DFT results

Task: estimate the r2SCAN+rVV10 result for HgSbTeO$_6$ [P312].
Answer: density 7.31 g/cm³, energy above competing phases 129 meV/atom, cohesive energy 3.62 eV/atom and states at Fermi level 0.17 per eV per atom

Task: estimate the r2SCAN, intrinsic part, bands filled at 300 K result for HfTa$_{11}$C$_6$ [P31m] (remark: two meshes differ by 28).
Answer: spin Hall conductivity in r2SCAN with the spin along its own flow 38 ħ/e S/cm

Task: estimate the DFT (r2SCAN) result for Zr$_6$N$_5$ [P4/mmm].
Answer: theoretical band gap 0.0 eV

Task: estimate the r2SCAN+rVV10 result for a CuPS(010) slab [Pnma].
Answer: surface energy 0.7 J/m2

Q: What does r2SCAN+U give for TlMnO$_2$ [P$\bar{1}$]?
A: The net moment is 0.0 μB/atom.

Q: What does DFT (r2SCAN) give for Mg2CoB6 [Pmma] (spin-orbit: if heavy)?
A: The logarithmic mean energy of the phonons that couple in r2SCAN, with any correction for spin-orbit coupling is 49.4 meV and the product of λ and the phonons' mean square energy in r2SCAN, with any correction for spin-orbit coupling is 1001 meV².

Task: estimate the DFT (PBEsol) result for CaMg$_5$Ta$_2$O$_2$N$_6$ [Pc].
Answer: energy of formation -1.5 eV/atom

Q: What does optB86b-vdW give for Li$_3$ScTiV$_3$Co$_5$Ge$_5$ [Cm]?
A: The net moment is 0.0 μB/atom.

Q: What does DFT (r2SCAN) give for CaYAl$_6$ [P4/mmm]?
A: The logarithmic mean energy of the phonons that couple in r2SCAN is 21.8 meV, the London penetration depth without defects in r2SCAN is 40 nm, the coherence length without defects in r2SCAN is 7349 nm and the product of λ and the phonons' mean square energy in r2SCAN is 202 meV².

Task: estimate the r2SCANh result for CaIn$_2$O$_4$ [Fd$\bar{3}$m].
Answer: net moment 0.0 μB/atom

Task: estimate the r2SCAN, with independent particles result for Hf$_2$RhIr [Cmcm] (gap: HSE06).
Answer: thickness for an optical density of 3 at 193 nm 42 nm, film's refractive index n at 193 nm 1.87 and film's extinction coefficient k at 193 nm 2.50

Q: What does DFT (r2SCAN) give for LiTiRu$_2$ [Fm$\bar{3}$m]?
A: The volume is 13 Å³/atom.

Q: What does r2SCAN+rVV10 give for a Cs$_3$NbTe$_4$(010) slab [Pnma]?
A: The surface energy is 0.2 J/m2.

Task: estimate the DFT (r2SCAN) result for CuBeAlO$_3$ [P3m1] (temperature: 300, grain: 20).
Answer: lattice thermal conductivity along c at 300 K by the Boltzmann equation in r2SCAN 55.21 W/(m K)

Q: What does DFT (r2SCAN) give for Ge$_4$Se [Immm]?
A: The bulk modulus is 43 GPa.

Q: What does DFT (r2SCAN) give for DyCu4Ag [F-43m]?
A: The resistivity at 300 K of a square wire 8 nm wide in r2SCAN is 52.5 μΩ cm.

Task: estimate the r2SCAN+rVV10 result for an alpha-MnS(100) slab [Fm$\bar{3}$m].
Answer: ionization energy 5.0 eV

Task: estimate the r2SCANh result for CaCN2 [R-3m].
Answer: theoretical least direct gap 5.50 eV and density 2.30 g/cm³
Experiment gives CaCN2 (R-3m) a density of 2.29 g/cm³ (given as specific gravity).

Q: What does DFT (r2SCAN) give for Lu$_2$Sc$_2$SiBiTe$_2$ [R$\bar{3}$m]?
A: The shear modulus is 41 GPa and the Young's modulus is 102 GPa.

Task: estimate the r2SCAN+rVV10 result for YThSbAs [R3m].
Answer: bulk modulus 85 GPa

Task: estimate the TASK result for Be$_2$PCl [I$\bar{4}$2d].
Answer: theoretical band gap 3.5 eV

Q: What does r2SCAN+U give for KFePtO4 [Pmc21]?
A: The density is 7.17 g/cm³ and the energy above competing phases is 50 meV/atom.

Task: estimate the hybrid DFT (HSE06) result for CsTaW$_2$N$_6$ [I4$_1$/amd].
Answer: theoretical least direct gap 1.98 eV

Q: What does r2SCAN+rVV10 give for ScSbO3 [R3m]?
A: The energy of formation is -2.6 eV/atom.